DFT results

DFT-r2SCAN gives V_O near the interfaces of a HfO<sub>2</sub>/SiO<sub>2</sub> bilayer on Si(001) (3.6 Å into the amorphous HfO2 from interface 3, the second interface of SiO2 with HfO2, at a site bonded to 3 Hf) (remark: one site in one model; a metastable level in HSE06; not converged with the cell's size; a lower structure may be missing; the same calculation in HSE06 missed its lab check) a defect level (+2/+1) above E<sub>V</sub> of silicon of 0.31 eV.